Simulation summary

Task: estimate the r2SCAN+rVV10 with HSE06 band edges result for a vertical Mg(OH)$_{2}$/PtSSe heterostructure of monolayers (remark: this method failed a lab check: barrier for holes).
Answer: valence band offset ΔE$_{v}$ (positive if lower in Mg(OH)$_{2}$) -0.241 eV

Q: What does HSE06 with r2SCAN's spin-orbit shift give for PtTe2 on PtSeS (remark: unreliable, as it has next to no gap)?
A: The calculated E$_{g}$(PtSeS) is 2.11 eV and the calculated E$_{g}$(PtTe$_{2}$) is 0.646 eV.

Q: What does r2SCAN+rVV10 give for NbB(010) [Cmcm] grown on InBr(010) [Cmcm] (remark: this method failed a lab check: work of separation)?
A: The interface separation energy is 1.51 J m⁻².

Task: estimate the r2SCAN with hybrid band edges result for amorphous Al0.5Si0.5O1.27N0.32 on GaN (remark: a learned potential made the glass; this method failed a lab check: barrier for electrons).
Answer: conduction-band offset ΔE$_{c}$ (barrier for electrons) 3.08 eV

Q: What does r2SCAN+rVV10 give for Fm-3m Ag(110) on I4/mcm BaTe2(112)?
A: The minimum distance across the interface d$_{min}$ is 2.77 angstrom and the dipole potential step across the interface is 0.489 eV.

Q: What does r2SCAN+rVV10 with HSE06 band edges give for Fm-3m TaC(100) on F-43m InAs(110), fit 2 (remark: this method failed a lab check: a barrier's change between two metals on one substrate)?
A: The barrier height Φ$_{Bn}$ is -0.223 eV and the barrier height Φ$_{Bp}$ is 0.513 eV.

Task: estimate the r2SCAN+rVV10 with HSE06 band edges result for Cc Cu2GeS3(010) on F-43m AlP(110).
Answer: valence band offset ΔE$_{v}$ (positive if lower in AlP) 0.954 eV and conduction band offset ΔE$_{c}$ (positive if lower in AlP) -0.0811 eV

Task: estimate the r2SCAN+rVV10 with HSE06 band edges result for Ta$_{2}$C(01$\bar{1}$1) [P$\bar{3}$m1]/InPS$_{4}$(100) [I$\bar{4}$] (remark: this method failed a lab check: a barrier's change between two metals on one substrate).
Answer: barrier height Φ$_{Bn}$ 1.63 eV and barrier height Φ$_{Bp}$ 1.83 eV

Q: What does r2SCAN+rVV10 give for a vertical PtSTe/GeSe heterostructure of monolayers?
A: The binding energy between the layers is 20.0 meV/Å^2, the interlayer distance is 3.43 angstrom and the interlayer dipole step is -0.0926 eV.

Q: What does r2SCAN+rVV10 give for PtSe$_{2}$(0001) [P$\bar{3}$m1] grown on BP(111)B [F$\bar{4}$3m] (remark: this method failed a lab check: work of separation)?
A: The interface separation energy is 0.573 J m⁻².

Task: estimate the r2SCAN+rVV10 result for Ru(0001) deposited on CaO(110) (rock salt type).
Answer: interfacial distance 2.31 angstrom

Q: What does r2SCAN+rVV10 give for monolayer MoSi2N4 on Ta2Se?
A: The unrelaxed work of separation W$_{sep}$ is 0.346 J m⁻², the interlayer distance is 3.27 angstrom, the contact work function is 3.82 eV and the sheet-induced vacuum level shift is -0.0720 eV.